Calculated properties

c-SiSiSi/Ru(101̄5)
functional: rev-vdW-DF2
remark: an adsorbate's atoms are at most weakly bonded to each other
net Bader charge on the adsorbate: 0.84 e
work function change on adsorption (one adsorbate per 1.35 nm²): 0.11 eV
highest harmonic wavenumber of the adsorbate: 286 cm-1

isolated neutral Ge–Br atom pair, lowest electronic state found
functional: scalar-relativistic r2SCAN
highest occupied orbital energy (0.6 Å apart): -3.40 eV
highest occupied orbital energy (0.7 Å apart): -2.30 eV
highest occupied orbital energy (0.8 Å apart): -2.23 eV
highest occupied orbital energy (0.9 Å apart): -2.24 eV
highest occupied orbital energy (1 Å apart): -2.30 eV
highest occupied orbital energy (1.1 Å apart): -2.38 eV

(111) surface of iridium carrying 1.0 F per nm² on the terrace, etch step *Ir + *F → IrF(g) (the Ir is an adatom, and takes F from the terrace), 1.02 nm² cell
functional: RPBE//r2SCAN+rVV10
remark: not checked against measurements; the open-shell product is less sure
desorption energy of the gaseous product (from its lowest adsorbed form found): 5.26 eV

As substituting for one Al atom at a depth of 2.1 Å in Al/Ru-terminated RuAl(110)
functional: r2SCAN+rVV10 on rescaled rev-vdW-DF2 geometries
remark: the same calculation in rev-vdW-DF2 missed its lab check on pure metals; the slab may have a lower magnetic state
substitution energy (As taken from gaseous AsH3 minus 3/2 H2, Al returned to solid Al): 0.01 eV
segregation energy (from the like site 4.2 Å deep, negative if this site is favored): 0.07 eV

an isolated pair of neutral Nb and Ag atoms, lowest electronic state found, spin-unrestricted
functional: scalar-relativistic r2SCAN
expectation value of S² (1.3 Å apart): 6.02
expectation value of S² (1.4 Å apart): 6.01
expectation value of S² (1.5 Å apart): 6.01
expectation value of S² (1.6 Å apart): 6.01
expectation value of S² (1.8 Å apart): 6.01
expectation value of S² (2 Å apart): 6.02

gaseous GaMe3(OMe2), name: (dimethyl ether)trimethylgallium
functional: r2SCAN-D4//ωB97X-D3(BJ)
remark: not checked against measurements; the ion is at best metastable
anion vertical detachment energy (the anion is in loosely held pieces): 0.83 eV

monoclinic arsenic triselenide (P2₁/c), Mo-on-As substitution (Mo_As), on the 4e site with 3 Se neighbours at a mean 2.43 Å
functional: DD-RSH-CAM
distance from the Mo atom to its nearest neighbour, Se (charge +2): 2.27 Å
displacement of the Mo atom from the lattice site (charge +2): 0.85 Å
distance from the Mo atom to its nearest neighbour, Se (charge +1): 2.38 Å
displacement of the Mo atom from the lattice site (charge +1): 0.46 Å
distance from the Mo atom to its nearest neighbour, Se (charge 0): 2.47 Å
displacement of the Mo atom from the lattice site (charge 0): 0.50 Å

gas-phase reaction AlH2Cp → AlH2 + Cp
functional: a collision-limit estimate on CCSD(T)//PBE0-D3(BJ) with Lindemann falloff
remark: not checked against measurements
log10 of an upper bound on the rate constant in s⁻¹ (300 °C, in 100 Pa of N2): -11.7

gaseous TeH(hmds), hmds: bis(trimethylsilyl)amido
functional: PBE0-D3(BJ)
dipole moment: 0.41 D
HOMO energy: -6.13 eV
calculated HOMO-LUMO gap: 5.03 eV
zero-point energy: 618.0 kJ/mol
standard entropy at 298 K: 569 J/(mol K)
harmonic wavenumber of the strongest infrared band: 947 cm-1

reaction HCl + GeH₂(OH)(SiH₃) → H₂O + GeH₂Cl(SiH₃) in aqueous solution, undissociated molecules at 1 mol/L in pure water, no explicit solvent
functional: PBE0-D3(BJ)/SMD//B3LYP-D4
remark: checked against only a few measurements
Gibbs energy of reaction at 25 °C: -58.0 kJ/mol

Ir(CO)₂ dissociation into Ir(CO) and CO on the Si-terminated (011) surface of IrSi (lattice axes b < a < c)
functional: r2SCAN+rVV10//rev-vdW-DF2
remark: this method puts whole depositions too far uphill
reaction energy (each species adsorbed separately): 0.63 eV

amorphous mixed oxide of indium, gallium and zinc in the atomic proportions 4:2:3, metal with a share of the trapped electrons at interstitial H (charge -1; with two electrons trapped on metals)
functional: LAK on r2SCAN geometries
remark: such values missed their lab check; a learned potential made the glass; most sites may ionize in a larger cell; some sites include a lasting rearrangement of the glass; most sites are probably less stable than at charge +1
size of the quadrupole coupling C_Q of ⁶⁷Zn (mean over 5 sites where that is Zn): 18.8 MHz
size of the quadrupole coupling C_Q of ⁶⁷Zn (lowest of 5 sites where that is Zn): 9.7 MHz
size of the quadrupole coupling C_Q of ⁶⁷Zn (highest of 5 sites where that is Zn): 28.5 MHz
scatter (1σ) of the size of the quadrupole coupling C_Q of ⁶⁷Zn (over 5 sites where that is Zn): 7.3 MHz